First-principles data

| formula | symmetry | case | method | remark | result |
|---|---|---|---|---|---|
| 4H-SiC | P63mc | vanadium (V, which isn't a vacancy) on Si's site next to a vacancy of C, 4H polytype, charge -2, spin 1/2, on the hexagonal site of C and the quasi-cubic site of Si, about Cs symmetry, nucleus: V with 3 C at 2.12 to 2.26 Å and 3 Si at 2.49 to 2.59 Å, part of the defect and with the most spin | r²SCAN on HSE06 geometries | - | Voronoi atomic spin population ρ 1.109 electrons |
| diamond-cubic Ge | Fd-3m | complex of a substitutional bismuth impurity and a substitutional sulfur impurity, at the measured lattice, charge 0, spin 1/2, about Cs symmetry, nucleus: Ge with 4 Ge at 2.45 Å, 4.0 Å from the atom with the most spin, mean of 2 alike | DD-PBE0 on HSE06 geometries | this charge is never the stable one; sensitive to the k-mesh | Voronoi atomic spin population ρ 0.039 electrons |
| hexagonal La2O3 | P-3m1 | F on O's site next to a vacancy of La, charge -3, spin 1/2, on the O site with 4 La at a mean 2.39 Å, about Cs symmetry, nucleus: F with 3 La at 2.48 to 2.49 Å, part of the defect, 2.48 Å from the atom with the most spin | PBEsol on HSE06 geometries | - | Voronoi atomic spin population ρ 0.052 electrons |
| Si2N2O | Cmc21 | Sc on Si's site, charge +1, spin 1, about C1 symmetry, nucleus: Si with 1 O at 1.61 Å and 3 N at 1.71 to 1.75 Å, 1.75 Å from the atom with the most spin | r²SCAN on HSE06 geometries | - | Voronoi atomic spin population ρ -0.008 electrons |
| zinc-blende GaP | - | gold atom occupying a gallium lattice site, charge +1, spin 3/2, about Td symmetry, nucleus: Ga with 4 P at 2.36 Å, 6.67 Å from the atom with the most spin, mean of 12 alike | DD-PBE0 on HSE06 geometries | the ground state is unsure | Voronoi atomic spin population ρ -0.001 electrons |
| baddeleyite-type HfO2 | - | rhodium atom occupying a hafnium lattice site, charge -2, spin 1/2, about C1 symmetry, nucleus: Hf with 7 O at 1.98 to 2.25 Å, 3.25 Å from the atom with the most spin | r²SCAN on HSE06 geometries | - | Voronoi atomic spin population ρ 0.001 electrons |
| tetragonal HfSiO4 | I4_1/amd | complex of a nitrogen atom occupying an oxygen lattice site and a silicon antisite on the hafnium site, charge -2, spin 1/2, about C1 symmetry, nucleus: Si with 1 N at 1.68 Å and 2 O at 1.77 to 1.79 Å, part of the defect and with the most spin | r²SCAN on HSE06 geometries | - | Voronoi atomic spin population ρ 0.627 electrons |
| zinc-blende SiGe | F-43m | Sn on Ge's site next to interstitial H, an ordered alloy, charge 0, spin 1/2, about C3v symmetry, nucleus: Sn with 4 Si at 2.55 to 2.85 Å, part of the defect and with the most spin | r²SCAN on HSE06 geometries | this charge is never the stable one; sensitive to the k-mesh | Voronoi atomic spin population ρ 0.211 electrons |
| corundum (Al2O3) | - | complex of a carbon atom occupying an oxygen lattice site and a magnesium atom occupying an aluminum lattice site, charge 0, spin 1/2, about C1 symmetry, nucleus: Al with 5 O at 1.79 to 2.06 Å and 1 C at 2.00 Å, 2.0 Å from the atom with the most spin | r²SCAN on HSE06 geometries | - | Voronoi atomic spin population ρ 0.024 electrons |
| diamond cubic Si | - | complex of a substitutional selenium impurity and an interstitial hydrogen atom, charge 0, spin 1/2, about C3v symmetry, nucleus: Se with 3 Si at 2.45 Å, part of the defect, 2.45 Å from the atom with the most spin | hybrid DFT (HSE06) | the cell is far too small for this state | Voronoi atomic spin population ρ 0.043 electrons; PAW-sphere s spin population of the atom 0.026 electrons; p-projected spin magnetization within the atom's PAW sphere -0.001 electrons; atomic d spin population ρ_d (PAW sphere) 0.003 electrons |
| HfZrO4 | Pc | complex of a fluorine atom occupying an oxygen lattice site and a lanthanum atom occupying a hafnium lattice site, polar orthorhombic phase, Hf and Zr in alternate (001) planes, charge -1, spin 1/2, on the O site with 1 Hf and 2 Zr at a mean 2.11 Å, about C1 symmetry, nucleus: Hf with 7 O at 2.05 to 2.25 Å, 3.21 Å from the atom with the most spin | hybrid DFT (HSE06) | - | Voronoi atomic spin population ρ 0.100 electrons; p-projected spin magnetization within the atom's PAW sphere 0.002 electrons; atomic d spin population ρ_d (PAW sphere) 0.076 electrons |
| zinc-blende GaAs | F-43m | O on As's site next to Si on As's site, charge -1, spin 1/2, about C1 symmetry, nucleus: Si with 4 Ga at 2.37 to 2.42 Å, part of the defect, 4.53 Å from the atom with the most spin | r²SCAN on HSE06 geometries | this charge is never the stable one | Voronoi atomic spin population ρ 0.009 electrons |
| anatase TiO2 | - | chromium atom occupying a titanium lattice site, charge +1, spin 1/2, about Cs symmetry, nucleus: Cr with 6 O at 1.63 to 2.07 Å, part of the defect and with the most spin | DD-PBE0 on HSE06 geometries | - | Voronoi atomic spin population ρ 1.109 electrons |
| rutile SnO2 | - | cobalt atom occupying a tin lattice site, charge +1, spin 1, about C2v symmetry, nucleus: Sn with 6 O at 2.04 to 2.13 Å, 3.58 Å from the atom with the most spin, mean of 2 alike | DD-PBE0 on HSE06 geometries | the ground state is unsure | Voronoi atomic spin population ρ 0.000 electrons |
| tetragonal ZrSiO4 | I4_1/amd | oxygen divacancy, charge -3, spin 1/2, about C1 symmetry, nucleus: Zr with 6 O at 2.20 to 2.68 Å and 1 Zr at 3.09 Å, with the most spin | r²SCAN on HSE06 geometries | - | Voronoi atomic spin population ρ 0.544 electrons |
| tetragonal SrTiO3 | - | osmium atom occupying a titanium lattice site, charge +1, spin 3/2, about C1 symmetry, nucleus: Ti with 6 O at 1.87 to 2.04 Å, 3.93 Å from the atom with the most spin, mean of 3 alike | r²SCAN on HSE06 geometries | some of the distortion may be the host's own | Voronoi atomic spin population ρ 0.017 electrons |
| monoclinic ZrO2 | - | complex of a fluorine atom occupying an oxygen lattice site and an yttrium atom occupying a zirconium lattice site, charge -1, spin 1/2, on the O site with 3 Zr at a mean 2.09 Å, about C1 symmetry, nucleus: Y with 6 O at 2.16 to 2.34 Å and 1 F at 2.24 Å, part of the defect, 4.24 Å from the atom with the most spin | r²SCAN on HSE06 geometries | - | Voronoi atomic spin population ρ 0.000 electrons |
| cubic C | Fd-3m | complex of a substitutional germanium impurity and a carbon self-interstitial, charge -1, spin 1/2, about Cs symmetry, nucleus: C with 4 C at 1.50 to 1.56 Å, 2.17 Å from the atom with the most spin, mean of 2 alike | r²SCAN on HSE06 geometries | - | Voronoi atomic spin population ρ 0.034 electrons |
| α-quartz SiO2 | - | lead atom occupying a silicon lattice site, charge -1, spin 1/2, about C1 symmetry, nucleus: Si with 4 O at 1.57 to 1.63 Å, 3.39 Å from the atom with the most spin | hybrid DFT (HSE06) | - | Voronoi atomic spin population ρ 0.005 electrons; PAW-sphere s spin population of the atom 0.002 electrons; p-projected spin magnetization within the atom's PAW sphere 0.002 electrons; atomic d spin population ρ_d (PAW sphere) 0.001 electrons |
| bixbyite In2O3 | Ia-3 | complex of a hafnium atom occupying an indium lattice site and an oxygen self-interstitial, charge 0, spin 1/2, on the In site with 6 O at a mean 2.19 Å, about C1 symmetry, nucleus: Hf with 7 O at 2.01 to 2.21 Å, part of the defect, 2.01 Å from the atom with the most spin | r²SCAN on HSE06 geometries | this charge is never the stable one | Voronoi atomic spin population ρ -0.017 electrons |
| bixbyite Y2O3 | - | zirconium atom occupying an yttrium lattice site, charge 0, spin 1/2, on the Y site with 6 O at a mean 2.28 Å, about C3 symmetry, nucleus: Y with 6 O at 2.24 to 2.34 Å, 3.81 Å from the atom with the most spin, mean of 3 alike | DD-PBE0 on HSE06 geometries | - | Voronoi atomic spin population ρ 0.050 electrons |